Computed values

polar orthorhombic HfO2 with Ti substituting for 6.25% of the cations, coherent with the (001) plane of the polar phase at 0% biaxial strain, in its own most stable orientation, one SQS supercell (Hf30Ti2O64) by DFT (LDA) (remark: not checked against measurements) => min(apc, bpc, cpc) 4.958 Å, intermediate axis length of the pseudocubic unit cell 4.982 Å, longest edge of the pseudocubic cell 5.170 Å
tetragonal (P42/nmc) HfO2:Tb with Tb at a cation-site fraction of 6.25% and compensating V_O at an O-site fraction of 1.56%, σ = 0, single SQS configuration, Hf30Tb2O63 by DFT (LDA) (remark: not checked against measurements) => min(apc, bpc, cpc) 5.022 Å, intermediate axis length of the pseudocubic unit cell 5.035 Å, longest edge of the pseudocubic cell 5.084 Å
non-polar orthorhombic (Pbcn) HfO2 with La on 6.25% of the cation sites, compensating vacancies on 1.56% of the O sites and uncompensated vacancies on 1.56% of the O sites, stress-free, one quasi-random Hf30La2O62 cell by DFT-r2SCAN (remark: not checked against measurements) => min(apc, bpc, cpc) 4.950 Å, intermediate axis length of the pseudocubic unit cell 5.242 Å, longest edge of the pseudocubic cell 5.736 Å
centrosymmetric orthorhombic (Pbcn) HfO2 with Mg dopants on 3.12% and Nb dopants on 6.25% of the metal sites, σ = 0, single SQS configuration, Hf29Nb2MgO64 by DFT (LDA) (remark: not checked against measurements) => min(apc, bpc, cpc) 4.868 Å, intermediate axis length of the pseudocubic unit cell 5.134 Å, longest edge of the pseudocubic cell 5.636 Å
antipolar orthorhombic (Pbca) HfO2 with La on 6.25% of the cation sites and compensating vacancies on 1.56% of the O sites, clamped to the polar phase's (111) plane at -2% biaxial strain, in its own lowest orientation, one quasi-random Hf30La2O63 cell by DFT-r2SCAN (remark: not checked against measurements) => min(apc, bpc, cpc) 4.997 Å, intermediate axis length of the pseudocubic unit cell 5.067 Å, longest edge of the pseudocubic cell 5.228 Å
Hf0.5Zr0.5O2 + 3.12 at.% Ba (cation basis), orthorhombic Pbca, antipolar, with 1.56% of O sites empty to balance the dopant charge, coherent with the (111) plane of the polar phase at +2% biaxial strain, in its own most stable orientation, one SQS supercell (Zr16Hf15BaO63) by r2SCAN+rVV10 (remark: not checked against measurements) => min(apc, bpc, cpc) 5.079 Å, intermediate axis length of the pseudocubic unit cell 5.137 Å, longest edge of the pseudocubic cell 5.310 Å
Hf0.5Zr0.5O2 + 6.25 at.% Mg (cation basis), orthorhombic Pbca, antipolar, with 3.12% of O sites empty to balance the dopant charge, coherent with the (001) plane of the polar phase at -2% biaxial strain, in its own most stable orientation, one SQS supercell (Hf15Zr15Mg2O62) by DFT (LDA) (remark: not checked against measurements) => min(apc, bpc, cpc) 4.902 Å, intermediate axis length of the pseudocubic unit cell 5.063 Å, longest edge of the pseudocubic cell 5.173 Å
monoclinic P21/c structure of HfO2 doped with lanthanum on 12.5% of the cation sites, compensated by vacancies on 3.12% of the O sites, the dopants filling adjacent cation planes in turn normal to the a axis of the polar phase, fully relaxed Hf28La4O62 supercell by DFT (LDA) (remark: not checked against measurements) => min(apc, bpc, cpc) 5.129 Å, intermediate axis length of the pseudocubic unit cell 5.150 Å, longest edge of the pseudocubic cell 5.283 Å
Pr-doped m-ZrO2 (P21/c), 12.5 cat% Pr, with 3.12% compensating O vacancies, σ = 0, single SQS configuration, Zr28Pr4O62 by DFT-HSE06 (remark: not checked against measurements) => min(apc, bpc, cpc) 5.215 Å, intermediate axis length of the pseudocubic unit cell 5.250 Å, longest edge of the pseudocubic cell 5.368 Å
Ce:HfO2 in the antipolar Pbca phase, 12.5 cation% Ce, coherent with the (001) plane of the polar phase at +2% biaxial strain, in its own most stable orientation, one SQS supercell (Hf28Ce4O64) by DFT-PBEsol (remark: not checked against measurements) => min(apc, bpc, cpc) 4.972 Å, intermediate axis length of the pseudocubic unit cell 5.173 Å, longest edge of the pseudocubic cell 5.371 Å
magnesium and molybdenum co-doped HfO2, antipolar orthorhombic phase (Pbca), at 3.12% and 3.12% of cation sites, respectively, σ = 0, single SQS configuration, Hf30MgMoO64 by r2SCAN+rVV10 (remark: not checked against measurements) => min(apc, bpc, cpc) 4.983 Å, intermediate axis length of the pseudocubic unit cell 5.043 Å, longest edge of the pseudocubic cell 5.209 Å
tetragonal (P42/nmc) HfO2 co-doped with 6.25 at.% Ca and 12.5 at.% Nb (cation basis), σ = 0, single SQS configuration, Hf26Nb4Ca2O64 by r2SCAN+rVV10 (remark: not checked against measurements; the tetragonal cell is distorted, and is tetragonal only on average) => min(apc, bpc, cpc) 5.055 Å, intermediate axis length of the pseudocubic unit cell 5.068 Å, longest edge of the pseudocubic cell 5.268 Å
antipolar orthorhombic (Pbca) Hf0.25Zr0.75O2 with Ca on 6.25% of the cation sites and compensating vacancies on 3.12% of the O sites, stress-free, one quasi-random Zr23Hf7Ca2O62 cell by r2SCAN+rVV10 (remark: not checked against measurements) => min(apc, bpc, cpc) 5.023 Å, intermediate axis length of the pseudocubic unit cell 5.115 Å, longest edge of the pseudocubic cell 5.266 Å
vacancy-compensated Sr-doped Pca2₁ Hf0.5Zr0.5O2, Sr on 6.25% of cation sites and vacancies on 3.12% of O sites, coherent with the (001) plane of the polar phase at 0% biaxial strain, in its own most stable orientation, one SQS supercell (Hf15Zr15Sr2O62) by DFT-r2SCAN (remark: not checked against measurements) => min(apc, bpc, cpc) 5.058 Å, intermediate axis length of the pseudocubic unit cell 5.128 Å, longest edge of the pseudocubic cell 5.290 Å
vacancy-compensated Be-doped Pca2₁ Hf0.5Zr0.5O2, Be on 3.12% of cation sites and vacancies on 1.56% of O sites, coherent with the (001) plane of the polar phase at -2% biaxial strain, in its own most stable orientation, one SQS supercell (Zr16Hf15BeO63) by r2SCAN+rVV10 (remark: not checked against measurements) => min(apc, bpc, cpc) 4.937 Å, intermediate axis length of the pseudocubic unit cell 5.139 Å, longest edge of the pseudocubic cell 5.269 Å
vacancy-compensated Y-doped Pca2₁ HfO2, Y on 12.5% of cation sites and vacancies on 3.12% of O sites, coherent with the (001) plane of the polar phase at 0% biaxial strain, in its own most stable orientation, one SQS supercell (Hf28Y4O62) by DFT-r2SCAN (remark: not checked against measurements) => min(apc, bpc, cpc) 5.069 Å, intermediate axis length of the pseudocubic unit cell 5.124 Å, longest edge of the pseudocubic cell 5.261 Å
Ho-doped m-ZrO2 (P21/c), 6.25 cat% Ho, with 1.56% compensating O vacancies, σ = 0, single SQS configuration, Zr30Ho2O63 by DFT-HSE06 (remark: not checked against measurements) => min(apc, bpc, cpc) 5.181 Å, intermediate axis length of the pseudocubic unit cell 5.206 Å, longest edge of the pseudocubic cell 5.343 Å
antipolar orthorhombic (Pbca) Hf0.5Zr0.5O2 with Se on 1.56% of the anion sites, σ = 0, single SQS configuration, Hf16Zr16O63Se by DFT (LDA) (remark: not checked against measurements) => min(apc, bpc, cpc) 4.993 Å, intermediate axis length of the pseudocubic unit cell 5.028 Å, longest edge of the pseudocubic cell 5.215 Å
orthorhombic antipolar polymorph of ZrO2 with Pbca symmetry, pinned to the (011) surface mesh of the polar phase at +1% biaxial strain, own lowest-energy film orientation by DFT-PBEsol (remark: not checked against measurements) => min(apc, bpc, cpc) 5.023 Å, intermediate axis length of the pseudocubic unit cell 5.081 Å, longest edge of the pseudocubic cell 5.309 Å
antipolar orthorhombic (Pbca) Hf0.5Zr0.5O2 with Sr on 3.12% of the cation sites and compensating vacancies on 1.56% of the O sites, clamped to the polar phase's (111) plane at 0% biaxial strain, in its own lowest orientation, one quasi-random Zr16Hf15SrO63 cell by DFT-r2SCAN (remark: not checked against measurements) => min(apc, bpc, cpc) 5.047 Å, intermediate axis length of the pseudocubic unit cell 5.108 Å, longest edge of the pseudocubic cell 5.271 Å
vacancy-compensated Be-doped Pca2₁ HfO2, Be on 3.12% of cation sites and vacancies on 1.56% of O sites, coherent with the (111) plane of the polar phase at -2% biaxial strain, in its own most stable orientation, one SQS supercell (Hf31BeO63) by DFT-r2SCAN (remark: not checked against measurements) => min(apc, bpc, cpc) 5.006 Å, intermediate axis length of the pseudocubic unit cell 5.007 Å, longest edge of the pseudocubic cell 5.204 Å
Hf0.5Zr0.5O2 + 6.25 at.% Ba (cation basis), orthorhombic Pbca, antipolar, with 3.12% of O sites empty to balance the dopant charge, coherent with the (001) plane of the polar phase at 0% biaxial strain, in its own most stable orientation, one SQS supercell (Hf15Zr15Ba2O62) by DFT (LDA) (remark: not checked against measurements) => min(apc, bpc, cpc) 4.992 Å, intermediate axis length of the pseudocubic unit cell 5.064 Å, longest edge of the pseudocubic cell 5.240 Å
ZrO2 + 12.5 at.% Eu (cation basis), orthorhombic Pbca, antipolar, with 3.12% of O sites empty to balance the dopant charge, σ = 0, single SQS configuration, Zr28Eu4O62 by DFT-PBEsol (remark: not checked against measurements) => min(apc, bpc, cpc) 5.101 Å, intermediate axis length of the pseudocubic unit cell 5.145 Å, longest edge of the pseudocubic cell 5.232 Å
antipolar orthorhombic HfO2 (space group Pbca) in which aluminum substitutes for 6.25% of the cations and hydrogen for 3.12% of the anions, σ = 0, single SQS configuration, Hf30Al2O62H2 by DFT (LDA) (remark: not checked against measurements) => min(apc, bpc, cpc) 4.930 Å, intermediate axis length of the pseudocubic unit cell 4.966 Å, longest edge of the pseudocubic cell 5.145 Å
HfO2 + 12.5 at.% Gd (cation basis), orthorhombic Pbca, antipolar, with 3.12% of O sites empty to balance the dopant charge, coherent with the (111) plane of the polar phase at +2% biaxial strain, in its own most stable orientation, one SQS supercell (Hf28Gd4O62) by DFT (LDA) (remark: not checked against measurements) => min(apc, bpc, cpc) 5.054 Å, intermediate axis length of the pseudocubic unit cell 5.110 Å, longest edge of the pseudocubic cell 5.217 Å
centrosymmetric orthorhombic (Pbcn) Hf0.5Zr0.5O2 with Sc dopants on 9.38% and V dopants on 9.38% of the metal sites, σ = 0, single SQS configuration, Hf13Zr13Sc3V3O64 by r2SCAN+rVV10 (remark: not checked against measurements) => min(apc, bpc, cpc) 4.905 Å, intermediate axis length of the pseudocubic unit cell 5.155 Å, longest edge of the pseudocubic cell 5.657 Å
ZrO2 + 6.25 at.% In (cation basis), orthorhombic Pbca, antipolar, with 1.56% of O sites empty to balance the dopant charge, coherent with the (001) plane of the polar phase at +2% biaxial strain, in its own most stable orientation, one SQS supercell (Zr30In2O63) by DFT (LDA) (remark: not checked against measurements) => min(apc, bpc, cpc) 4.913 Å, intermediate axis length of the pseudocubic unit cell 5.125 Å, longest edge of the pseudocubic cell 5.316 Å
monoclinic (P21/c) Hf0.5Zr0.5O2 with N on 3.12% of the anion sites and F on 3.12% of the anion sites, stress-free, one quasi-random Hf16Zr16O60N2F2 cell by r2SCAN+rVV10 (remark: not checked against measurements) => min(apc, bpc, cpc) 5.129 Å, intermediate axis length of the pseudocubic unit cell 5.199 Å, longest edge of the pseudocubic cell 5.297 Å
strontium-doped monoclinic HfO2, S.G. P21/c, 3.12% cation-site doping, O-site vacancies 1.56% compensating and 1.56% uncompensated, σ = 0, single SQS configuration, Hf31SrO62 by DFT-PBEsol (remark: not checked against measurements) => min(apc, bpc, cpc) 5.099 Å, intermediate axis length of the pseudocubic unit cell 5.189 Å, longest edge of the pseudocubic cell 5.269 Å
tetragonal (P42/nmc) Hf0.5Zr0.5O2 with Al on 9.38% of the cation sites and V on 9.38% of the cation sites, stress-free, one quasi-random Hf13Zr13Al3V3O64 cell by DFT-HSE06 (remark: not checked against measurements; the tetragonal cell is distorted, and is tetragonal only on average) => min(apc, bpc, cpc) 5.018 Å, intermediate axis length of the pseudocubic unit cell 5.046 Å, longest edge of the pseudocubic cell 5.280 Å
calcium and molybdenum co-doped HfO2, antipolar orthorhombic phase (Pbca), at 3.12% and 3.12% of cation sites, respectively, σ = 0, single SQS configuration, Hf30CaMoO64 by DFT (LDA) (remark: not checked against measurements) => min(apc, bpc, cpc) 4.952 Å, intermediate axis length of the pseudocubic unit cell 5.006 Å, longest edge of the pseudocubic cell 5.177 Å
nitrogen-substituted ZrO2 in the antipolar orthorhombic Pbca structure (3.12% of anion sites substituted, compensating vacancies on 1.56% of oxygen sites), Zr32O61N2 supercell in its lowest-energy orientation, clamped to the +2% biaxially strained (001) plane of the polar phase by DFT-PBEsol (remark: not checked against measurements) => min(apc, bpc, cpc) 4.954 Å, intermediate axis length of the pseudocubic unit cell 5.155 Å, longest edge of the pseudocubic cell 5.357 Å